r²SCAN+rVV10 on r²SCAN geometries run on cubic Ge (Fd-3m), cleavage along a (111) plane decorated with H interstitials, hydrogen sheet concentration 3.58/nm², equivalent to 1 in every 2 primitive planar cells, neutral supercell, split at an interlayer distance of 2.46 Å (remark: not checked against measurements; may be of another magnetic state) finished: change in the rigid work of separation per H atom (from the pure crystal's) = -2.09 eV, peak traction (in rigid separation, estimated at r2SCAN's peak opening) = 10.0 GPa, relative change in the peak traction (from the pure crystal's, estimated at r2SCAN's peak opening) = -45.4 %
r²SCAN run on cubic Mo (Im-3m), cleavage along a (100) plane decorated with H interstitials, Γ_H = 20.14 nm⁻² (2 per primitive 2D cell), cell charge q = 0, cleaved between atomic planes spaced by 1.58 Å (remark: not checked against measurements; r2SCAN probably overstates the clean faces' magnetism) finished: change in the rigid work of separation per H atom (from the pure crystal's) = -1.10 eV, peak traction (in rigid separation) = 29.6 GPa, relative change in the peak traction (from the pure crystal's) = -31.0 %
r²SCAN+rVV10 on r²SCAN geometries run on hexagonal Ru (P6₃/mmc), cleavage along a (0001) plane decorated with H interstitials, hydrogen sheet concentration 3.95/nm², equivalent to 1 in every 4 primitive planar cells, neutral supercell, split at an interlayer distance of 2.13 Å (remark: not checked against measurements) finished: change in the rigid work of separation per H atom (from the pure crystal's) = -1.05 eV, peak traction (in rigid separation, estimated at r2SCAN's peak opening) = 38.8 GPa, relative change in the peak traction (from the pure crystal's, estimated at r2SCAN's peak opening) = -7.7 %
r²SCAN run on hexagonal SiC (P6₃mc), cleavage along a (0001) plane decorated with H interstitials, 4H stacking, 2 H per primitive (1×1) surface cell (24.4 per nm²), neutral supercell, separated between atomic planes initially 1.89 Å apart, one half ending in Si and the other in C (remark: not checked against measurements; may depend on the slab's thickness; the guests by themselves already part the crystal) finished: change in the rigid work of separation per H atom (from the pure crystal's) = -1.89 eV
r²SCAN run on Cu (Fm-3m), cleavage through a sheet of interstitial H in the (111) plane, 4.52 H per nm² or 1 per 4 primitive cells of the plane, neutral cell, cut between atomic planes 2.06 Å apart (remark: not checked against measurements) finished: change in the rigid work of separation per H atom (from the pure crystal's) = -0.68 eV, peak traction (in rigid separation) = 19.7 GPa, relative change in the peak traction (from the pure crystal's) = -11.6 %